We ran LAK on AlRuBi2O6 (P4/mmm, tetragonal) (remark: doubtful: it includes the strain energy of another functional's geometry) and found that its E_f is -1.53 eV atom⁻¹. We ran DFT (PBE) on Ta3Si3C5 (Cm, monoclinic) (remark: doubtful: it includes the strain energy of another functional's geometry) and found that its E_f is 0.09 eV atom⁻¹. When Cd3Mg5S8 (P222, orthorhombic) is calculated with WC, the E_f is -1.21 eV atom⁻¹. We ran DFT (PBEsol) on InAl2GaAs3Sb (P1) and found that its E_f is -0.26 eV atom⁻¹. When Zn3Cs2N2S (P6/mmm, hexagonal) is calculated with revPBE (remark: doubtful: it includes the strain energy of another functional's geometry), the E_f is -0.11 eV atom⁻¹. When ScZnTlC2 (P-4m2) is calculated with DFT (PBE), the E_f is 0.67 eV atom⁻¹. Experiment gives FeAs (westerveldite, Pnma) a formation enthalpy of -43.51 kJ/mol (298.15 K). We ran PET-OMat-S (machine-learned potential) on FeAs (Fm-3m, cubic) (remark: not the ground state) and found that its E_f is 0.24 eV atom⁻¹. When La2SSe2 (P-6m2, hexagonal) is calculated with PET-OMat-S+D3(BJ) (machine-learned potential), the E_f is -1.81 eV atom⁻¹. When TaLuO4 (Pc, monoclinic) is calculated with MS2 (remark: doubtful: it includes the strain energy of another functional's geometry), the E_f is -3.33 eV atom⁻¹. When Hg6SeTe5 (P-3m1) is calculated with PET-MAD-S 1.6 (machine-learned potential), the E_f is -0.07 eV atom⁻¹. As measured, Nb2O5 (phase not stated) has a formation enthalpy of -462.96 kcal/mol (298 K). We ran DFT (PBE) on Nb2O5 (I4/mmm) and found that its E_f is -2.51 eV atom⁻¹. We ran DFT (PBEsol) on Sc3CoBC3 (Cm) (remark: doubtful: it includes the strain energy of another functional's geometry) and found that its E_f is -0.50 eV atom⁻¹. We ran DFT (PBEsol) on AlInO3 (Imma, orthorhombic) and found that its E_f is -2.31 eV atom⁻¹. We ran revTPSS on RuTa3C2 (P63/mmc, hexagonal) (remark: doubtful: it includes the strain energy of another functional's geometry) and found that its E_f is -0.55 eV atom⁻¹. When ZrHfCl6 (P312, trigonal) is calculated with PBE+D3(BJ), the E_f is -1.79 eV atom⁻¹. When TaW4C5 (P-6m2) is calculated with DFT (PBE) (remark: doubtful: it includes the strain energy of another functional's geometry), the E_f is -0.22 eV atom⁻¹. We ran DFT (PBE) on SnSiS4 (P2, monoclinic) and found that its E_f is -0.40 eV atom⁻¹. We ran AM05 on SnGaMn6 (P-6m2, hexagonal) (magnetic ordering: ferromagnetic) (remark: doubtful: it includes the strain energy of another functional's geometry) and found that its E_f is 0.08 eV atom⁻¹. When MnCa3O4 (P4/mmm, tetragonal) is calculated with r2SCAN+rVV10 (remark: not the ground state), the E_f is -2.91 eV atom⁻¹. When AlGaInSb3 (Cm, monoclinic) is calculated with DFT (LDA), the E_f is -0.15 eV atom⁻¹. When Ag2CaGeO4 (I-42m, tetragonal) is calculated with MACE-MPA-0 (machine-learned potential), the E_f is -1.53 eV atom⁻¹. We ran PET-OMat-S (machine-learned potential) on NaKCl2 (R-3m) and found that its E_f is -2.01 eV atom⁻¹. When Sn2Cu3Ni3 (Pmm2, orthorhombic) is calculated with PET-OMat-S (machine-learned potential), the E_f is -0.08 eV atom⁻¹. We ran DFT (r2SCAN) on IrRuO4 (Cmmm, orthorhombic) and found that its E_f is -1.09 eV atom⁻¹.